Computed values

LDA predicts that CdHgOSe (space group Pca2$_1$) (remark: doubtful: it includes the strain energy of another functional's geometry) has a formation energy of -0.6 eV/atom.